DFT results

TPSS run on KBiS2 (space group P-3m1), (10-10) surface, 10.5 Å film finished: ionisation energy = 4.97 eV
r²SCAN run on lithium barium arsenide Li4BaAs2 (space group R-3m, no. 166), (11-20) surface plane, 11.1 Å thick film finished: ionisation energy = 3.72 eV
HSEsol run on CdPb2STe2 (space group P-3m1, no. 164), (11-20) surface plane, 8.7 Å thick film finished: ionisation energy = 5.18 eV
r²SCAN run on K2NaO4Sb (space group I-4, no. 82), (100) surface plane, 6.1 Å thick film finished: ionisation energy = 6.11 eV
HISS run on NaO8S2Tm (space group P2_1/m, no. 11), (010) surface plane, 3.4 Å thick film finished: ionisation energy = 8.97 eV
optB86b-vdW run on Mg2ZrO4 (space group C2/m), (010) surface, 8.3 Å film finished: ionisation energy = 4.54 eV
HSE run on AsBiS3 (space group Pnma, no. 62), (001) surface plane, 13.0 Å thick film finished: ionisation energy = 5.91 eV
BEEF-vdW run on yttrium gallium selenide YGaSe2 (space group R-3m, no. 166), (11-20) surface plane, 4.0 Å thick film finished: ionisation energy = 5.35 eV
HSE run on yttrium indium iodide YInI6, neutral point defect Va_{I} in a sheet, periodic cell with 32 atoms finished: ionisation energy = 5.47 eV
HSE run on UCuPO (space group P4/nmm), (100) surface, 3.7 Å film finished: ionisation energy = 4.20 eV
DFT-LDA run on silver bromide AgBr, (110)-cut slab, ~14 Å thick finished: ionisation energy = 5.26 eV
r2SCAN+SOC run on PtSSe (space group Pm, no. 6), two-dimensional (2D) nanosheet, 1-layer-thick film finished: ionisation energy = 6.04 eV